Q: What does PBEsol give for O6Sc3Zr (space group P21/m, No. 11)?
A: The elastic Debye temperature is 658.3 K.

Task: estimate the PBEsol result for PPdSr (space group P-6m2, No. 187).
Answer: elastic Debye temperature 295.7 K

Task: estimate the vdW-DF result for GeO6Pb2Si (space group Fm-3m, No. 225).
Answer: elastic Debye temperature 477.3 K

Task: estimate the PBEsol result for Hf3Se4 (space group C2/m, No. 12).
Answer: elastic Debye temperature 256.1 K

Q: What does r2SCAN give for BaO6SrTaZr (space group F-43m, No. 216)?
A: The elastic Debye temperature is 494.6 K.

Q: What does PBEsol give for C2N3Ti8 (space group C2/m, No. 12)?
A: The elastic Debye temperature is 701.6 K.

Q: What does PBEsol give for LaRu (space group P63/mmc, No. 194)?
A: The elastic Debye temperature is 195.4 K.

Q: What does PBEsol give for AsLa4N3 (space group Pm-3m, No. 221)?
A: The elastic Debye temperature is 357.6 K.

Q: What does SOGGA11 give for AsO6PSc2 (space group R3m, No. 160)?
A: The elastic Debye temperature is 313.2 K.

Q: What does PET-OMat-S (machine-learned potential) give for Co4Ni2PdPt5 (space group Imm2, No. 44)?
A: The elastic Debye temperature is 350.6 K.

Task: estimate the r2SCAN result for NiS8Zr4 (space group C2/m, No. 12).
Answer: elastic Debye temperature 344.1 K

Q: What does r2SCAN give for Au2Nb (space group Cmmm, No. 65)?
A: The elastic Debye temperature is 275.7 K.

Task: estimate the PBEsol result for Al4As4SeZn (space group R3m, No. 160).
Answer: elastic Debye temperature 355.8 K

Q: What does PBEsol give for Ca3SnSe4 (space group Pm-3m)?
A: The elastic Debye temperature is 296.5 K.

Q: What does SevenNet-0 (machine-learned potential) give for AgAs3Ge2 (space group Cc, No. 9)?
A: The elastic Debye temperature is 141.1 K.

Task: estimate the MACE-MPA-0 (machine-learned potential) result for Al3GaP2As2 (space group I4/mmm).
Answer: elastic Debye temperature 412.2 K

Task: estimate the SevenNet-l3i5 (machine-learned potential) result for Ag2IrZn6 (space group C2/m, No. 12).
Answer: elastic Debye temperature 186.1 K

Task: estimate the PBEsol result for I2Nb5Se24Ta (space group Cccm, No. 66).
Answer: elastic Debye temperature 130.9 K

Task: estimate the PET-OMat-S (machine-learned potential) result for AlInPSb (space group Cc, No. 9).
Answer: elastic Debye temperature 283.0 K

Task: estimate the PET-MAD-S 1.6 (machine-learned potential) result for KNa2Ga3Te6 (space group C2/m).
Answer: elastic Debye temperature 132.0 K

Q: What does r2SCAN give for AsSc5Se4 (space group Immm, No. 71)?
A: The elastic Debye temperature is 379.0 K.

Q: What does SevenNet-0+D3(BJ) (machine-learned potential) give for Ag3AsK3Sb (space group R3m, No. 160)?
A: The elastic Debye temperature is 159.6 K.

Task: estimate the rigid-ion Morse (force field) result for SiGe5O12 (space group Cm).
Answer: elastic Debye temperature 340.1 K

Task: estimate the PBEsol result for AsRu6Ti5 (space group Immm, No. 71).
Answer: elastic Debye temperature 497.1 K